Computed values

When Sr3Zr2PbO9 (space group #164) is calculated with DFT-PBEsol, the formation energy is -2.82 eV per atom.
When La2Zr3Zn2 (space group #160) is calculated with MACE-MPA-0 (machine-learned potential), the formation energy is -0.08 eV per atom.